First-principles data

compound  theory  remark  log10 of the desorption rate constant in s⁻¹ (200 °C)  log10 of the desorption rate constant in s⁻¹ (300 °C)  log10 of the desorption rate constant in s⁻¹ (400 °C)
CH2CO on Ir(100)  detailed balance with unit sticking on r2SCAN+rVV10//rev-vdW-DF2  the same calculation in rev-vdW-DF2 missed its lab check on binding energies  -10.0  -5.1  -1.6
CH2CCHNH2 on the (101) face of Al/Cu-terminated θ-CuAl2  detailed balance with unit sticking on r2SCAN+rVV10//rev-vdW-DF2  the same calculation in rev-vdW-DF2 missed its lab check on binding energies  -8.5  -3.7  -0.3